First-principles data

Calculations on TaNb<sub>2</sub>HfO<sub>8</sub> in Pmmm with DFT-PBEsol (remark: doubtful: the cell and its end members may not have kept one structure) yield an enthalpy of mixing ΔH<sub>mix</sub> from the Pmmm end members Nb<sub>3</sub>HfO<sub>8</sub> and Ta<sub>3</sub>HfO<sub>8</sub> of -1.972 meV atom⁻¹.